Calculated properties

r²SCAN run on H interstitial in an amorphous In-Hf mixed oxide (In:Hf = 5:1 by moles of metal), charge +1, as a hydroxyl whose O is bonded to In at 2.24 Å, In at 2.25 Å, In at 2.26 Å, with the next O 1.62 Å from H (remark: a learned potential made the glass; this method's wavenumbers just missed their lab check) finished: harmonic O–H stretch wavenumber = 3014 cm^-1, d_O-H = 1.000 angstrom, Bader charge on H = 0.63 e